First-principles data

MACE-MPA-0 (machine-learned potential) gives Pd$_3$Si$_4$ [No. 166] a bulk modulus of 138 GPa. HSE06 predicts that Sr2In6Ge [P-3m1] has a bulk modulus of 40 GPa. r2SCAN gives ordered Cs$_2$MgSn$_{0.5}$Si$_{0.5}$ [No. 38] a bulk modulus of 12 GPa. r2SCAN predicts that TiRhCoZn [No. 216] has a bulk modulus of 205 GPa. MEAM (force field) predicts that Ni$_2$MnFe [No. 25] has a bulk modulus of 169 GPa. PET-OMat-S (machine-learned potential) gives Zn$_6$S$_3$Se$_2$Te [No. 160] a bulk modulus of 58 GPa. rVV10 gives HfV$_2$SnS$_8$ [No. 10] a bulk modulus of 42 GPa. SevenNet-0 (machine-learned potential) gives Nb$_2$AlC [No. 194] (constrained to the Zr$_2$AlC lattice) a bulk modulus of 71 GPa. In the lab, unstrained Nb2AlC (P63/mmc) shows a bulk modulus of 208 GPa (anvil cell compression). r2SCAN gives Li$_2$CaMgCl$_6$ [No. 146] a bulk modulus of 34 GPa. optB88-vdW gives MnCo2Al [Fm-3m] a bulk modulus of 197 GPa. PBEsol predicts that TiMoPd$_4$ [No. 12] has a bulk modulus of 222 GPa. r2SCAN predicts that TaNiCo$_4$ [No. 216] (remark: doubtful) has a bulk modulus of 213 GPa.